Simulation summary

compound, symmetry, case, functional, net spin moment [Bohr magnetons per atom]
Li3CeSb2, P-3m1, +1.2% shear strain between [11-20] and [1-100], r2SCAN+SOC, 0.17